1. interstitial oxygen near the SiO2-on-Si0.5Ge0.5(001) interface, Si0.5Ge0.5 strained to Si, on the a-SiO2 side, 0.3 Å from interface 1, bonds to Si: 2 at charge 0, 2 at charge -2: HISS (remark: one site in one model; shallow levels aren't counted) stable charge across the gap of Si0.5Ge0.5 0.00 e